melt-quenched amorphous InGaZnO₄ (quench rate 3 K/ps), O atom (bonded to 3 In; 3.10 Å from the defect) at an O vacancy holding one H (charge -1; as H on metal; the missing O was bonded to 1 In and 2 Ga; nearest metals Ga at 1.6 Å, In at 1.6 Å, Ga at 2.2 Å, In at 3.1 Å and Ga at 3.6 Å) by DFT-r2SCAN (remark: not checked against measurements; a learned potential made the glass; metals trap two of the electrons, and in HSE06 such forms are almost never as stable as charge +1; without the cell's charged background, about 0.2 eV higher per unit of positive charge; with the core hole its sign may differ) -> initial-state O 1s binding-energy shift (relative to its element's mean in the defect-free film) -0.77 eV, initial-state O 1s binding-energy shift (relative to the same atom without the defect) -0.07 eV